Simulation summary

* Li₃InAs₂ (No. 72): r²SCAN + SOC spin-orbit splitting energy Δ_0 of the valence band 0.27 eV, spin-orbit-induced spin splitting in the valence band 0.00 meV, valence-band spin-splitting strength α_v 0.00 eV Å, spin-orbit-induced spin splitting in the conduction band 0.00 meV, coefficient α of the linear-in-k spin splitting in the conduction band 0.00 eV Å